- θ-Al2O3, magnesium-for-aluminum substitution next to a fluorine-for-oxygen substitution (Mg(Al)–F(O)), most favourable atomic arrangement for each defect charge: HSE06 (remark: not checked against measurements) transition level above valence band (+1/0) 0.16 eV, pressure coefficient of the transition level's height above the valence band (+1/0) -8 meV/GPa, pressure coefficient of the transition level's depth below the conduction band (+1/0) 53 meV/GPa
- stibnite Sb2S3, lanthanum-for-antimony substitution (La(Sb)), Wyckoff position 4c, coordinated by 6 S at an average distance of 2.84 Å: r²SCAN+rVV10 Bader charge of the La atom (defect charge +2) 1.93 e, Bader charge of the La atom (defect charge 0) 1.93 e, Bader charge of the La atom (defect charge -2) 1.90 e